compound & space group & functional & electron-phonon coupling constant λ & electrons' mean free path at 300 K [nm] \\
\hline
Al5Zn3 & Cmmm, #65 & r2SCAN meta-GGA & 0.492 & 15.71 \\
PtSi2 & Pnnm, #58 & DFT (PBEsol) & 0.388 & 7.943 \\
ZrSc2S4 & Cmmm, #65 & r2SCAN meta-GGA & 0.613 & 3.478 \\
AlZnLu & Imma, #74 & r2SCAN meta-GGA & 0.367 & 7.277 \\